LAK on r²SCAN geometries predicts that an O atom (bonded to 1 In, 1 Ga and 1 Zn; to 2 In and 1 Zn without the defect; 3.65 Å from the defect) at an O vacancy (charge 0; the missing O was bonded to 2 In, 1 Ga and 1 Zn; nearest metals In at 2.0 Å, In at 2.1 Å, Ga at 2.4 Å, Zn at 2.4 Å and In at 3.2 Å) in am-InGaZnO4 (remark: such values missed their lab check; a learned potential made the glass; the sign means little, as η is near 1) has a quadrupole coupling C_Q of ¹⁷O of 4.91 MHz.
DFT-r2SCAN predicts that an O atom (bonded to 1 In and 3 Zn; 3.57 Å from the defect) at an O vacancy (charge +2; the missing O was bonded to 1 In, 1 Ga and 2 Zn; nearest metals Zn at 1.7 Å, In at 2.3 Å, Ga at 2.5 Å, Zn at 3.1 Å and Zn at 3.3 Å) in a-In–Ga–Zn–O with cation ratio In:Ga:Zn = 1:1:2 (remark: such values missed their lab check; a learned potential made the glass; includes a lasting rearrangement of the glass) has a quadrupole coupling C_Q of ¹⁷O of -1.73 MHz and a field-gradient asymmetry η of 0.56.
LAK on r²SCAN geometries predicts that an O atom (bonded to 4 In; 3.71 Å from the defect) at interstitial H (charge +1; as a hydroxyl; nearest metals In at 2.7 Å, In at 2.8 Å, In at 3.1 Å, In at 3.2 Å and In at 3.2 Å) in am-In2O3 (remark: such values missed their lab check; a learned potential made the glass; includes a lasting rearrangement of the glass) has a quadrupole coupling C_Q of ¹⁷O of -2.15 MHz.
LAK on r²SCAN geometries gives an O atom (bonded to 2 In and 1 Zn at 1.86 to 2.07 Å) in amorphous In-Ga-Zn oxide (In:Ga:Zn = 5:1:3) (defect-free, quenched sample 4) (remark: such values missed their lab check; a learned potential made the glass) a quadrupole coupling C_Q of ¹⁷O of 3.66 MHz.
DFT-r2SCAN gives an O atom (bonded to 4 Zn; 3.92 Å from the defect) at interstitial H (charge -1; as a hydroxyl; nearest metals Zn at 2.4 Å, Zn at 2.4 Å, Zn at 2.4 Å, Ga at 2.9 Å and Zn at 2.9 Å) in amorphous ternary oxide containing gallium and zinc in a mole ratio of 1 to 5 (remark: such values missed their lab check; a learned potential made the glass; metals trap two of the electrons, and in HSE06 such forms are almost never as stable as charge +1) a quadrupole coupling C_Q of ¹⁷O of -1.86 MHz and a field-gradient asymmetry η of 0.77.
LAK on r²SCAN geometries gives an O atom (bonded to 1 In and 2 Ga; 2.11 Å from the defect) at interstitial H (charge -1; as a hydroxyl; nearest metals Zn at 2.5 Å, Ga at 2.5 Å, In at 2.7 Å, Ga at 2.8 Å and Ga at 2.8 Å) in a-In–Ga–Zn–O with cation ratio In:Ga:Zn = 2:2:1 (remark: such values missed their lab check; a learned potential made the glass; metals trap two of the electrons, and in HSE06 such forms are almost never as stable as charge +1) a quadrupole coupling C_Q of ¹⁷O of 4.01 MHz.
LAK on r²SCAN geometries gives an O atom (of a hydroxyl; neighbours Zn at 2.08 Å (which has 4 O), In at 2.24 Å (6 O), In at 2.24 Å (5 O); H at 0.971 Å; 0.97 Å from the defect) at interstitial H (charge -1; as a hydroxyl; nearest metals Zn at 2.4 Å, Zn at 2.4 Å, In at 2.6 Å, In at 2.7 Å and In at 2.9 Å) in a-In–Ga–Zn–O with cation ratio In:Ga:Zn = 3:1:2 (remark: such values missed their lab check; a learned potential made the glass; the structure isn't a minimum in HSE06; it may ionize in a larger cell; metals trap two of the electrons, and in HSE06 such forms are almost never as stable as charge +1; includes a lasting rearrangement of the glass) a quadrupole coupling C_Q of ¹⁷O of -6.60 MHz and a field-gradient asymmetry η of 0.28.
DFT-r2SCAN gives an O atom (bonded to 1 In and 3 Zn; 2.80 Å from the defect) at an O vacancy holding two H (charge 0; as two H on metals; the missing O was bonded to 4 Zn; nearest metals Zn at 1.9 Å, Zn at 2.0 Å, Zn at 2.1 Å, Zn at 2.1 Å and Zn at 3.7 Å) in a-In–Ga–Zn–O with cation ratio In:Ga:Zn = 1:1:4 (remark: such values missed their lab check; a learned potential made the glass; includes a lasting rearrangement of the glass) a quadrupole coupling C_Q of ¹⁷O of -1.44 MHz and a field-gradient asymmetry η of 0.77.
DFT-r2SCAN predicts that an O atom (bonded to 2 In and 2 Ga at 1.90 to 2.45 Å) in amorphous ternary oxide containing indium and gallium in a mole ratio of 1 to 1 (defect-free, quenched sample 2) (remark: such values missed their lab check; a learned potential made the glass) has a quadrupole coupling C_Q of ¹⁷O of -3.11 MHz and a field-gradient asymmetry η of 0.58.
HSE06 on r²SCAN geometries predicts that an O atom (bonded to 2 In and 2 Zn; 3.42 Å from the defect) at an O vacancy (charge +2; the missing O was bonded to 1 In and 3 Zn; nearest metals Zn at 2.0 Å, Zn at 2.0 Å, Zn at 2.3 Å, In at 2.7 Å and In at 3.3 Å) in amorphous ternary oxide containing indium and zinc in a mole ratio of 2 to 1 (remark: such values missed their lab check; a learned potential made the glass; the sign means little, as η is near 1) has a quadrupole coupling C_Q of ¹⁷O of 1.81 MHz.